First-principles data

At the RPBE on r2SCAN geometries level, vacancy-mediated vanadium diffusion in AlNTi2 in #194 (on Al's site, paired with a vacancy of Al) shows a m_V at the TS of 1.44 μB.

At the optB86b-vdW on r2SCAN geometries level, vanadium substituting for Ta in N2TaTi in #141 (an ordered alloy) shows a V magnetic moment of 0 μB.